Simulation summary

When SiH* → H* + Si* on Ir(211) is calculated with rev-vdW-DF2 (remark: not checked against measurements), the reaction energy with each species adsorbed separately is -0.36 eV. When Si2H6* dissociation to 2 SiH3* on the Si termination of NiSi2(111) is calculated with RPBE//rev-vdW-DF2 (remark: not checked against measurements), the reaction energy with each species adsorbed separately is -0.90 eV. When the reaction Ni(CH2CHCH2)(Cp)* → Ni(CH2CHCH2)* + (Cp)* on Ni/Si-terminated NiSi(010) (axes b < a < c) is calculated with rev-vdW-DF2 (remark: this method puts whole depositions too far uphill), the reaction energy with each species adsorbed separately is -2.29 eV. We ran rev-vdW-DF2//r2SCAN+rVV10 on the etch step (*Ge)SiCl3 + *Ge-Cl → *Ge-*Ge + SiCl4(g), where the two that stay were already bonded before the step (SiCl4 leaving, with a neighbour's Cl; once the site has reacted with 2 HCl) on Si0.5Ge0.5(100)-(2×1), with one Cl on each dimer atom (at the Si that starts bonded to Cl at 2.03, Cl at 2.03, Cl at 2.04 and Ge at 2.43 Å, whose 2.43 Å bond breaks, 1.22 nm² cell) (remark: r2SCAN+rVV10 missed its lab check on desorption; includes the strain of a crowded layer; may include the relief of strain in an etched pit; one random arrangement of the alloy) and found that its reaction energy for infinitely separated products is 0.63 eV. When RuO3(OH)* → RuO4* + H* on Ru(10-11) is calculated with rev-vdW-DF2 (remark: this method puts whole depositions too far uphill; a bond is so stretched that an adsorbate may be little more than its pieces), the reaction energy with each species adsorbed separately is -0.20 eV. We ran RPBE//rev-vdW-DF2 on the conversion of surface-bound WOCl4 and AlH2 into surface-bound WOCl3 and AlH2Cl on W(110) (remark: this method puts whole depositions too far uphill) and found that its reaction energy with each species adsorbed separately is -1.73 eV. When the conversion of adsorbed HCOOH and adsorbed fluorine into adsorbed HCOO and adsorbed HF on Rh(111) is calculated with r2SCAN+rVV10//rev-vdW-DF2 (remark: not checked against measurements; the slab's lower magnetic state isn't used), the reaction energy with each species adsorbed separately is -0.32 eV. We ran optB88-vdW//r2SCAN+rVV10 on the reaction SiHCl3 → SiHCl2* + Cl* on bare Si(100), with buckled dimers (p(2×2)) (1.18 nm² cell) (remark: not checked against measurements) and found that its reaction energy with the products still adsorbed, referenced to the separated reactants is -2.45 eV. We ran rev-vdW-DF2//r2SCAN+rVV10 on the reaction Mo(MeCp)(CO)2(NO) → C8H6MoNO3* + H* (by C-H scission; Mo(MeCp)(CO)2(NO) = dicarbonyl(methylcyclopentadienyl)(nitrosyl)molybdenum) on Cu (111), bare (cell footprint 0.88 nm²) (remark: not checked against measurements) and found that its reaction energy with the products still adsorbed, referenced to the separated reactants is -0.25 eV. When the elementary step CH2C* → CHC* + H* at the N/Ti-terminated (100) surface of TiN is calculated with optB88-vdW//rev-vdW-DF2 (remark: not checked against measurements), the reaction energy with each species adsorbed separately is 0.84 eV. When the reaction O-[C3H9Si]* + Ta(NMe2)5 → O-Ta(NMe2)4* + [C3H9Si]NMe2 (Ta(NMe2)5 = pentakis(dimethylamido)tantalum) at a full inhibitor layer of (dimethylamino)trimethylsilane (bound by SiMe3(NMe2) + H* → SiC3H9* + C2H7N; 0.7 per nm²) on model SiOCH: methylated a-SiO2, 2.8 Si-CH3 nm⁻², 1.4 OH nm⁻² (cell footprint 1.45 nm²) is calculated with rev-vdW-DF2//r2SCAN+rVV10 (remark: not checked against measurements; one patch of a glass that a learned potential made; the slab may have a lower form), the reaction energy with the products still adsorbed, referenced to the separated reactants is -0.41 eV. We ran rev-vdW-DF2 on Al(CH3)2Cl* + TiBr4* → Al(CH3)2BrCl* + TiBr3* on Al3Ti(110) (Al termination) (remark: this method puts whole depositions too far uphill; an adsorbate has partly split; the program warned about an electronic state) and found that its reaction energy with each species adsorbed separately is 0.13 eV. We ran PBE0-D3(BJ) on r2SCAN+rVV10 geometries on the reaction Si-N + H2O → Si-OH + H-N of one molecule with one Si-N bond in hydrogenated amorphous SiCN with 21 atomic percent hydrogen (simulated as Si46N32C26H28) (one 1.84 Å bond picked for low TS energy and forming Si–N–Si angles of 84° and 132°, with 1 N and 3 C on the attacked Si and 3 Si on the leaving N) (remark: the same calculation in r2SCAN+rVV10 missed its lab check on reaction energies; the glass is a bond-switching model; this glass's gap and easiest reactions may be those of defects) and found that its energy change on reaction, starting from the free gas and the gas-free glass (negative when favoured) is -1.73 eV. We ran RPBE//r2SCAN+rVV10 on the reaction CF3C2H4SH → C3H4F3S* + H* (by C-H scission) on Mo (110), bare (cell footprint 1.12 nm²) (remark: not checked against measurements) and found that its reaction energy to the adsorbed products relative to the separated reactants (annealed surface) is -0.44 eV. We ran rev-vdW-DF2//r2SCAN+rVV10 on the reaction [C2H3O2]* + AlMe3 → Me* + [C2H3O2]AlMe2* (AlMe3 = trimethylaluminium) at a full inhibitor layer of acetic acid (bound by AcOH + OH* → C2H3O2* + H2O; 5.4 per nm²) on amorphous Al2O3 with 7.2 OH/nm² (cell footprint 1.11 nm²) (remark: not checked against measurements; one patch of a glass that a learned potential made; the reference layer relaxed to a lower form; the slab has a lower form) and found that its reaction energy with the products still adsorbed, referenced to the separated reactants is 0.52 eV. When the reaction RuCpEt(CO)2 → Ru(C5H5)Et(CO)* + CO (RuCpEt(CO)2 = dicarbonyl(cyclopentadienyl)(ethyl)ruthenium) at a full inhibitor layer of acetic acid (bound by AcOH + NH2* → C2H3O2* + NH3; 4.3 per nm²), less one molecule per cell, on non-crystalline Si3N4 with 4.3 surface NH2 and 4.3 surface NH per square nanometer (cell footprint 1.16 nm²) is calculated with optB88-vdW//r2SCAN+rVV10 (remark: not checked against measurements; its edge-sharing tetrahedra may be unusually reactive; one patch of a glass that a learned potential made; the slab has a lower form), the reaction energy with the products still adsorbed, referenced to the separated reactants is 0.80 eV.